DFT results

carbon at the Σ5 (210)[001] symmetric tilt grain boundary in fcc copper, one impurity atom per 0.86 nm²
functional: r2SCAN
remark: not checked against measurements
FS segregation energy with the solute in its most stable site on either fracture surface, interstitial site in bulk Cu as zero (negative = bound): -0.71 eV